At the DFT (r2SCAN) level, orthorhombic Ir5CrTi6 in Cmmm shows a V/N of 14.6 Å³/atom.
At the DFT (r2SCAN) level, trigonal CrBiPoO6 in P-31c shows a magnetic moment of 0.00 Bohr magnetons per atom.